LaZnSi (P4/nmm), cell parameters taken from LaZnAl | revTPSS | DOS near EF (about ±0.2 eV) 0.872 states/eV per atom
MoNi (P4/mmm), cell parameters taken from MoIr | r2SCAN+SOC (remark: doubtful: the cells may be in different spin or electronic states, so their differences needn't come from the stated change) | DOS near EF (about ±0.2 eV) 0.917 states/eV per atom
manganese aluminum (Pm-3m), biaxially strained by +1.6% in the (110) plane, cell otherwise fixed | HSE06 | DOS near EF (about ±0.2 eV) 0.316 states/eV per atom | spin polarization near EF -57.43 % | highest spin magnetic moment among all atomic sites 3.939 μB | strain energy 6.129 meV atom⁻¹ | ⟨σ∥⟩ (tension positive) 3.981 GPa; vs experiment: unstrained MnAl (τ, P4/mmm): ordered moment = 1.94 μB (for Mn)
Cu2CdPbS2Se2 (Fmm2) | rMGGAC | DOS near EF (about ±0.2 eV) 0.176 states/eV per atom